Calculated properties

compound & symmetry & case & functional & density of states within about 0.4 eV of the Fermi level [states/eV per atom] & spin polarisation near the Fermi level [%] & net spin moment of the cell [μB] & largest spin moment on one atom [μB] \\
\hline
MoVS$_4$ & P-6m2, #187 & As at the S position (next to 3 V), 25% As & PBE+D3(BJ) & 0.415 & 18.31 & 0.448 & 0.429 \\